Compound, Case, Theory, Remark, Result
amorphous oxide with a metal composition of In:Ga:Zn = 2:1:2, "In atom (bonded to 5 O; to 6 O without the defect; 2.45 Å from the defect) at an O vacancy (charge 0; the missing O was bonded to 2 In and 2 Ga; nearest metals In at 1.9 Å, Ga at 2.1 Å, Ga at 2.2 Å, In at 2.4 Å and Zn at 2.9 Å)", LAK on r2SCAN geometries, "such values missed their lab check, which had only other elements; a learned potential made the glass; it may ionize in a larger cell", C_Q (e²qQ/h) of ¹¹⁵In 235 MHz
amorphous oxide with a metal composition of In:Ga:Zn = 1:3:2, "In atom (bonded to 6 O at 2.09 to 2.47 Å), no defects, quench #6", LAK on r2SCAN geometries, "such values missed their lab check, which had only other elements; a learned potential made the glass", C_Q (e²qQ/h) of ¹¹⁵In 251 MHz
amorphous In-Ga oxide (In:Ga = 1:2), "In atom (bonded to 6 O; 3.86 Å from the defect) at an O vacancy holding two H (charge 0; as two H on metals; the missing O was bonded to 3 Ga; nearest metals Ga at 1.9 Å, Ga at 2.3 Å, Ga at 2.7 Å, Ga at 3.0 Å and Ga at 3.3 Å)", r2SCAN, "such values missed their lab check, which had only other elements; a learned potential made the glass; includes a lasting rearrangement of the glass", C_Q (e²qQ/h) of ¹¹⁵In 205 MHz; asymmetry parameter η of the electric field gradient tensor 0.53
amorphous In-Zn oxide (In:Zn = 1:5), "In atom (bonded to 6 O at 2.14 to 2.30 Å), defect-free, quenched sample 4", LAK on r2SCAN geometries, "such values missed their lab check, which had only other elements; a learned potential made the glass", C_Q (e²qQ/h) of ¹¹⁵In -87 MHz
amorphous In-Zn oxide (In:Zn = 1:2), "In atom (bonded to 6 O; to 5 O without the defect; 2.68 Å from the defect) at interstitial H (charge -1; as a hydroxyl; nearest metals Zn at 2.4 Å, In at 2.5 Å, Zn at 2.6 Å, In at 2.7 Å and Zn at 2.7 Å)", HSE06 on r2SCAN geometries, "such values missed their lab check, which had only other elements; a learned potential made the glass; it may ionize in a larger cell; metals trap two of the electrons, and in HSE06 such forms are almost never as stable as charge +1", C_Q (e²qQ/h) of ¹¹⁵In 216 MHz
amorphous oxide with a metal composition of In:Ga:Zn = 1:4:1, "In atom (bonded to 6 O; 4.00 Å from the defect) at an O vacancy holding two H (charge +2; as one H on metal and a hydroxyl; the missing O was bonded to 2 Ga and 1 Zn; nearest metals Ga at 1.8 Å, Ga at 1.9 Å, Zn at 2.6 Å, Ga at 2.9 Å and Ga at 3.7 Å)", r2SCAN, "such values missed their lab check, which had only other elements; a learned potential made the glass", C_Q (e²qQ/h) of ¹¹⁵In -250 MHz; asymmetry parameter η of the electric field gradient tensor 0.39
amorphous oxide with a metal composition of In:Ga:Zn = 5:1:6, "In atom (bonded to 6 O; 3.68 Å from the defect) at an O vacancy holding one H (charge -1; as H on metal; the missing O was bonded to 2 In and 1 Ga; nearest metals Ga at 1.6 Å, In at 1.7 Å, In at 2.4 Å, Zn at 3.3 Å and Zn at 3.7 Å)", HSE06 on r2SCAN geometries, "such values missed their lab check, which had only other elements; a learned potential made the glass; it may ionize in a larger cell; metals trap two of the electrons, and in HSE06 such forms are almost never as stable as charge +1", C_Q (e²qQ/h) of ¹¹⁵In -214 MHz
amorphous In-Ga-Zn oxide (In:Ga:Zn = 1:3:6), "In atom (bonded to 5 O at 2.06 to 2.18 Å), defect-free, quenched sample 7", LAK on r2SCAN geometries, "such values missed their lab check, which had only other elements; a learned potential made the glass; the sign means little, as η is near 1", C_Q (e²qQ/h) of ¹¹⁵In 84 MHz